Simulation summary

[r2SCAN+rVV10] initially bare Rh(111), after adsorbing 5.4 Br per nm², 0.75 nm² cell (remark: r2SCAN+rVV10's magnetism here may be an artefact): number of broken back bonds in the cell = 0
[r2SCAN+rVV10] partially Cl-exchanged GaN(10-10) (2.0 OH per nm² replaced by Cl), originally with one OH on each top Ga and one H on each top N, 0.99 nm² supercell: number of broken back bonds in the cell = 0
[r2SCAN+rVV10] 4H-SiC(000-1) with one H on each top C atom, after adsorbing 6.1 H per nm², 0.98 nm² supercell (remark: a rebuilt layer, which a real surface needn't reach; on the hexagonally stacked one of this polytype's two terraces): number of broken back bonds in the cell = 3
[r2SCAN+rVV10] AlN(0001) with every outermost Al singly capped (OH:H2O = 3:1), after adsorptive uptake of 8.0 HCl nm⁻², 1.00 nm² supercell (remark: a rebuilt layer, which a real surface needn't reach; the polar slab has an unscreened field; the starting surface has a lower form): number of broken back bonds in the cell = 9